First-principles data

Within N12-SX, a (110) film of La2AuCu (about 8 Å thick (on the ordered crystal's own axes), with Hg for the outermost Au) (remark: doubtful: this k-mesh is coarse for a metal) is found to have a work function φ of 2.8 eV.